{"compound": "tetragonal Pt2Ru", "space_group": "No. 139", "method": "HSE", "density of states within about 0.4 eV of the Fermi energy [states/eV per atom]": 0.927}